Simulation summary

An O atom (bonded to 2 In, 1 Ga and 1 Zn; 3.88 Å from the defect) at an O vacancy (charge 0; the missing O was bonded to 1 In, 1 Ga and 2 Zn; nearest metals Zn at 1.8 Å, Ga at 1.9 Å, In at 2.0 Å, Zn at 2.5 Å and Zn at 3.7 Å) in amorphous InGaZnO4 cooled from the melt at 270 K/ps was studied in HSE06 on r²SCAN geometries (remark: such values missed their lab check; a learned potential made the glass), where its quadrupole coupling C_Q of ¹⁷O equals 2.59 MHz.
Within r²SCAN+rVV10//PBE0-D3(BJ), the gas-phase reaction Mo((CH3)3CN)2(N(CH3)2)2 → Mo((CH3)3CN)2(N(CH3)2) + N(CH3)2 (remark: not checked against measurements) is found to have a reaction enthalpy at 298 K of 299.8 kJ/mol.
interstitial-type H defect near the interface of an orthorhombic Hf0.5Zr0.5O2(100) layer on non-crystalline SiO2 (4.0 Å into the orthorhombic Hf0.5Zr0.5O2 from interface 2, bonded to 1 O at charge +1, bonded to 2 Hf + 1 Zr at charge -1) was studied in r2SCAN (remark: one site in one model; shallow levels aren't counted), where its stable charge with the Fermi level at the VBM of orthorhombic Hf0.5Zr0.5O2 equals 1 e and its stable charge with the Fermi level at the CBM of orthorhombic Hf0.5Zr0.5O2 equals -1 e.
the gas-phase dissociative electron attachment e⁻ + SiMe3F → SiMe2F⁻ + CH3 was studied in ωB97M-V//ωB97X-D3(BJ) (remark: not checked against measurements), where its thermochemical threshold energy at 0 K equals 2.90 eV.
Within rev-vdW-DF2, the reaction AlH(CH2CHCH2)* → Al(CH2CHCH2)* + H* on Al/Co-terminated CoAl(110) (remark: this method missed its lab check) is found to have an activation barrier from the adsorbed reactant of 0.03 eV.
a pair of neutral N and Au atoms in vacuum (collision treated classically, repulsive wall only, lowest state found, as a function of relative translational energy) was studied in scalar-relativistic MP2 (remark: not checked against measurements), where its momentum-transfer cross section (at 100 eV) equals 2.83 Å², its momentum-transfer cross section (at 300 eV) equals 1.74 Å², its momentum-transfer cross section (at 1000 eV) equals 0.911 Å² and its momentum-transfer cross section (at 3000 eV) equals 0.434 Å².
Within HSE06 (partly with r²SCAN force constants) + T-matrix and Boltzmann transport, Ni on Ga's site in wurtzite GaN (P63mc) (neutral, 3 unpaired electrons, 1e20 defects/cm³, averaged over directions) (remark: the same calculation in r2SCAN missed its lab check; leaves out scattering by the defect's spin or reorientation) is found to have a lattice thermal conductivity at 300 K (with only the defect's mass change) of 227 W/(m K) and a lattice thermal conductivity at 300 K (with only the defect's force-constant change) of 219 W/(m K).
the intermediate in the aqueous cleavage of the Si-O bond of Si(OSiH3)2(CH3)-OSiH3 (a cluster model of a low-k organosilicate) by H2PO4⁻ (3 further explicit waters, etchant at 1 mol/L, associative path; at this point: adduct) was studied in ωB97M-V/SMD//B3LYP-D4, where its Si-O Wiberg bond order (bond to the leaving group) equals 0.53, its intrinsic atomic orbital charge on the central Si equals 1.76 e and its intrinsic atomic orbital charge on the leaving O equals -1.02 e.
Within PBE0-D3(BJ), the gas-phase reaction BHBr2 → BHBr + Br (remark: not checked against measurements) is found to have a reaction enthalpy at 298 K of 425.1 kJ/mol and a reaction entropy at 298 K and 1 bar of 135 J/(mol K).
Within r²SCAN+rVV10, the reaction O-H* + InMe3 → O-InMe2* + CH4 (first ligand exchange) on OH-terminated α-Al2O3(0001) with a bridging-OH coverage of 15.3 per nm² (cell cross-section 1.37 nm² parallel to the surface) (remark: not checked against measurements) is found to have an adsorption energy before reaction (negative if bound) of -1.29 eV, a reaction energy (from the separated reactants to the separated products) of -1.57 eV, a reaction energy (from the separated reactants to the separated products, at the best site found) of -1.67 eV, a reaction energy (from the separated reactants to the adsorbed products, before desorption) of -1.77 eV and a desorption energy of the gaseous product of 0.20 eV.
Within scalar-relativistic r²SCAN, a pair of neutral Hg and Bi atoms in vacuum (lowest-energy spin-unrestricted solution found) is found to have a net number of unpaired spins (1.6 Å apart) of 1, a net number of unpaired spins (1.8 Å apart) of 1, a net number of unpaired spins (2 Å apart) of 1, a net number of unpaired spins (2.2 Å apart) of 1, a net number of unpaired spins (2.4 Å apart) of 3 and a net number of unpaired spins (2.6 Å apart) of 3.
Within r²SCAN+rVV10, normal Al-O bond near the interface of a-ZrO2 on a-Al2O3 (1.0 Å into the amorphous Al2O3 from interface 1, total charge 0, reaction: among the atoms of Al-O + HF, a step that breaks Zr-F, Zr-F, O-Al, O-H and Al-O and forms O-H, Al-F and Al-F) (remark: one path at one site in one model; an end point may not be fully relaxed; not checked against measurements) is found to have an energy of the initial state relative to the neutral site alone and HF in the gas of -0.53 eV and an energy of the final state relative to the neutral site alone and HF in the gas of -0.67 eV.
CH3N(CH3)CH2C(CH3)O adsorbed on Al-terminated θ-CuAl2(001) was studied in rev-vdW-DF2 (remark: this method missed its lab check on binding energies), where its harmonic free energy of adsorption at 10 Pa (200 °C) equals -1.29 eV, its harmonic free energy of adsorption at 10 Pa (300 °C) equals -0.96 eV and its harmonic free energy of adsorption at 10 Pa (400 °C) equals -0.63 eV.
Within ωB97M-V//ωB97X-D3(BJ), the gas-phase dissociative electron attachment e⁻ + Ga(OH)3 → Ga(OH)2 + OH⁻ (remark: not checked against measurements) is found to have a thermochemical threshold energy at 0 K of 2.59 eV.
the reaction Al(Me-amd)Cl* → Al(Me-amd)* + Cl* on Al-terminated RuAl(100) (Me-amd: N,N'-dimethylacetamidinate) was studied in rev-vdW-DF2, where its Al-Cl distance in the transition state (breaking bond) equals 3.43 Å, its magnitude of the transition state's imaginary frequency (rigid slab) equals 50 cm-1, its net Bader charge on the adsorbate in the transition state equals -1.25 e and its zero-point correction to the forward barrier equals -0.01 eV.
Acetylacetone (enol) adsorbed on amorphous TiO2 with 4.1×10¹⁴ OH/cm² (cell footprint 1.46 nm²) was studied in transition-state theory on HSE06-D3(BJ)//r²SCAN+rVV10 (remark: not checked against measurements; one patch of a glass that a learned potential made), where its Arrhenius activation energy of molecular desorption (250 °C) equals 1.09 eV, its log10 of the rate constant of molecular desorption in s⁻¹ (150 °C) equals 5.5, its log10 of the rate constant of molecular desorption in s⁻¹ (250 °C) equals 8.0, its log10 of the rate constant of molecular desorption in s⁻¹ (350 °C) equals 9.7 and its log10 of the rate constant of molecular desorption in s⁻¹ (450 °C) equals 10.8.